Calculated properties

Within transition-state theory on RPBE//r²SCAN+rVV10, the reaction SiH2Cl2(g) → SiH2Cl* + Cl* (dissociative adsorption) at two top atoms that surface each other across a trough (bare Si and bare Si) on otherwise H-covered Si(110) (1.25 nm² cell) (remark: r2SCAN+rVV10 missed its lab check on barriers; a lower path may exist) is found to have a log rate (base 10, s⁻¹ per free site) with the gas at 1 Torr as the initial state, at 400 °C of -3.5, a log rate (base 10, s⁻¹ per free site) with the gas at 1 Torr as the initial state, at 600 °C of -2.3, a log rate (base 10, s⁻¹ per free site) with the gas at 1 Torr as the initial state, at 800 °C of -1.5 and a log rate (base 10, s⁻¹ per free site) with the gas at 1 Torr as the initial state, at 1000 °C of -0.9.